First-principles data

perovskite CaTiO3 with 2 Zr for Ti in 8 formula units, one quasi-random cell, stress-free
functional: HSE06 on r2SCAN+rVV10 geometries
remark: not checked against measurements
excess energy over a mechanical mixture of 0.75 perovskite CaTiO3 and 0.25 perovskite CaZrO3: 62.3 meV per formula unit